formula  space group  system  method  remark  result
interstitial O in amorphous InGaZnO4  -  at a site where it rests at charge 0 as a peroxide ion, with O bonded to Ga at 1.94 Å, In at 2.21 Å, and O bonded to In at 2.10 Å, Zn at 2.17 Å, Fermi level at the conduction band minimum, against ½O2  HISS  a learned potential made the glass; not checked against measurements, and a related check on crystals missed; one site in one model  defect formation energy, q = 0 0.89 eV; defect formation energy, q = -2 -2.53 eV
wurtzite GaN  P63mc  Ge on Ga's site next to a vacancy of Ga, charge 0, spin 1, about C1 symmetry, nucleus: Ga with 4 N at 1.92 to 1.95 Å, 1.93 Å from the atom with the most spin  r2SCAN on HSE06 geometries  -  ⁶⁹Ga quadrupole coupling constant -11.4 MHz; local spin population from Voronoi analysis -0.004 electrons
bare tungsten(110)  -  HfCl4 adsorbed on a full inhibitor layer of acetylacetone (enol) (bound by Hacac → C5H7O2* + ½ H2; 2.7 per nm²), less one molecule per cell,, 1.48 nm² cell  transition-state theory on rev-vdW-DF2//r2SCAN+rVV10  not checked against measurements; with estimated vibrations  activation energy for molecular desorption from the Arrhenius equation at 250 °C 2.51 eV; log10 k_des (k_des in s⁻¹) for desorption of the intact molecule at 150 °C -11.6; log10 k_des (k_des in s⁻¹) for desorption of the intact molecule at 250 °C -5.9; log10 k_des (k_des in s⁻¹) for desorption of the intact molecule at 350 °C -2.0
transition state of the gas-phase reaction HfCp2Cl2 + Si(OH)3(Si(OH)3) → Hf(Si(OH)3)Cp2Cl + SiCl(OH)3  -  singlet path; second reactant: a molecular model of an oxygen vacancy, which is an Si-Si bond; surface modeled: silica  ωB97X-D3(BJ)  another of the model's groups binds in the highest saddle, which may lie too low  absolute value of the imaginary frequency 154 cm⁻¹; d(Hf–O) of the additional bond between the reactants 2.14 angstrom; Mayer bond order of the additional Hf–O bond between the two reactants 0.57; Hirshfeld charge of the first reactant fragment 0.22 e